Calculated properties

## ordered SiSe1.5S0.5, sheet
GGA-PBE results
electron affinity χ: 3.2 eV